Calculated properties

| crystal | symmetry | system | method | theoretical Eg [eV] |
|---|---|---|---|---|
| RhB | No. 71 | - | HSE06 | 0.00 |
| half-Heusler TiPtGe | - | under biaxial strain of -1.5% in the (110) plane | optB86b-vdW | 0.80 |